Simulation summary

According to hybrid DFT (HSE06), orthorhombic Pt<sub>5</sub>Ga<sub>3</sub> (Pbam, no. 55) has a formation energy of -0.7 eV/atom.